Simulation summary

elementary step ZrCl4* → ZrCl3* + Cl* on D0₂₃-type ZrAl3(110) with Al termination
functional: rev-vdW-DF2
transition-state Zr–Cl bond length for the bond being broken: 5.70 Å
magnitude of the TS imaginary frequency with the slab atoms held fixed: 42 cm^-1
net charge on the adsorbate at the saddle point (Bader partitioning): -1.68 e
ZPE(TS) − ZPE(reactant state): -0.02 eV